According to GGA-PBE, ordered Sn0.25Ge0.5Si0.25O2 (Immm, No. 71) has a harmonic average of the effective mass of holes over crystal directions of 1.397 m_0.